Calculated properties

Zr6NO (P-31c, no. 163), fluorine substituting for oxygen (F_O), 1/4 substitution by DFT (PBEsol) => density of states within about 0.4 eV of the Fermi level 0.707 states/eV per atom
moncheite (platinum ditelluride), rhenium substituting for platinum (Re_Pt), 1/9 substitution by hybrid DFT (HSE06) => density of states within about 0.4 eV of the Fermi level 0.293 states/eV per atom
C15 Cr2Ti, tantalum substituting for titanium (Ta_Ti), 1/8 substitution by HISS => density of states within about 0.4 eV of the Fermi level 0.344 states/eV per atom
Ti4InBiN2 (P-6m2), neutral N vacancy, 32-atom cell by HISS => density of states within about 0.4 eV of the Fermi level 0.494 states/eV per atom
MgFeCr3AlO8 (R3m), F substituting for O (next to 3 Cr and 1 Fe), 1 in 16 by DFT (r2SCAN) (remark: not the ground state; doubtful: the run may have ended in a false, metastable or unconverged electronic or spin state) => density of states within about 0.4 eV of the Fermi level 0.248 states/eV per atom, spin polarisation near the Fermi level -63.26 %, largest spin moment on one atom 3.211 μB
CaLa2Ru (C2/m), neutral Ru-on-La antisite (3-fold site), 24-atom cell by hybrid DFT (HSE06) => density of states within about 0.4 eV of the Fermi level 0.654 states/eV per atom
Cu6TiY (Pmm2, no. 25) by WC => density of states within about 0.4 eV of the Fermi level 0.584 states/eV per atom
WTa2Si2 (P4/mbm, no. 127) by HSE12s => density of states within about 0.4 eV of the Fermi level 0.433 states/eV per atom
Pb3Zr5 (P63/mcm, no. 193) by hybrid DFT (HSE06) => density of states within about 0.4 eV of the Fermi level 0.471 states/eV per atom
Hf3Zr5N8 (R-3m) by DFT (PBEsol) => density of states within about 0.4 eV of the Fermi level 0.302 states/eV per atom
Ag3Pt2La (P6/mmm, no. 191) by DFT (r2SCAN) => density of states within about 0.4 eV of the Fermi level 0.331 states/eV per atom
Pd6AlSn2 (P-62m) by HSE12s => density of states within about 0.4 eV of the Fermi level 0.256 states/eV per atom
VBr2I (Cmcm, no. 63) by rVV10 => density of states within about 0.4 eV of the Fermi level 0.618 states/eV per atom, spin polarisation near the Fermi level 92.26 %, largest spin moment on one atom 1.897 μB
Zr3W3C5 (Cm), Hf substituting for Zr (site 1 of 2), 16.7% Hf by optB88-vdW => density of states within about 0.4 eV of the Fermi level 0.374 states/eV per atom
Ga5RhLa (P4/mmm, no. 123), neutral lanthanum vacancy defect (Vac_La), simulation box of 28 atoms by DFT (r2SCAN) => density of states within about 0.4 eV of the Fermi level 0.361 states/eV per atom
Ti3NSe (Cmcm), Te substituting for Se, 1 in 6 by r2SCAN+SOC => density of states within about 0.4 eV of the Fermi level 0.613 states/eV per atom
AlGa2N2As (P3m1, no. 156), sulfur substituting for arsenic (S_As) (next to 1 Al and 3 Ga), dopant: S, 12.5% by DFT (LDA) => density of states within about 0.4 eV of the Fermi level 0.128 states/eV per atom
MoV2Ge6 (C222, no. 21), neutral vanadium vacancy defect (Va_V), simulation box of 36 atoms by HSEsol => density of states within about 0.4 eV of the Fermi level 0.317 states/eV per atom
AlCuPt2 (I4/mmm, no. 139), tin substituting for aluminum (Sn_Al), 1/8 substitution by DFT (r2SCAN) => density of states within about 0.4 eV of the Fermi level 0.239 states/eV per atom
NbTiPb2O6 (P4/mmm, no. 123), tin substituting for lead (Sn_Pb), 1/8 substitution by hybrid DFT (HSE06) => density of states within about 0.4 eV of the Fermi level 0.238 states/eV per atom
Pd6Y2P3 (P31m, no. 157), sulfur substituting for phosphorus (S_P), 1/9 substitution by DFT (r2SCAN) => density of states within about 0.4 eV of the Fermi level 0.424 states/eV per atom
Al2Pt2Co10WNb (Imm2, no. 44) by optPBE-vdW => density of states within about 0.4 eV of the Fermi level 1.136 states/eV per atom, spin polarisation near the Fermi level -35.69 %, largest spin moment on one atom 1.193 μB
Ga4Zn3Ba (P4/mmm, no. 123), lead substituting for gallium (Pb_Ga), 1/16 substitution by HSE12s => density of states within about 0.4 eV of the Fermi level 0.311 states/eV per atom
Sn2Al3RuSc3 (P-62m, no. 189) by DFT (r2SCAN) => density of states within about 0.4 eV of the Fermi level 0.286 states/eV per atom